CsAgCdTe2 in #119 by HSE12s -> calculated largest energy gap near the Fermi level 1.830 eV, calculated occupied-unoccupied gap 1.830 eV